PET-OMat-S (machine-learned potential) run on Sc4As2SbSe (P2/m, #10) finished: lowest optical-branch frequency at the BZ center (negative for an imaginary mode) = 90.14 cm⁻¹
PET-OMat-S (machine-learned potential) run on Ru6PtPd (Fm-3m, #225) finished: lowest optical-branch frequency at the BZ center (negative for an imaginary mode) = 75.86 cm⁻¹
MACE-MPA-0 (machine-learned potential) run on Sr2ZrAu3Sb4 (P-4m2) finished: lowest optical-branch frequency at the BZ center (negative for an imaginary mode) = 19.30 cm⁻¹
rVV10 run on krypton (P63/mmc, #194), uniaxially strained by +2% along [1-100], zero transverse strain finished: conduction-band effective mass = 0.43 m_e; vs experiment: unstrained Kr (solid, Fm-3m): electron mass 0.5 m_e (from Wannier series of methyl iodide impurity, impurity absorption spectra)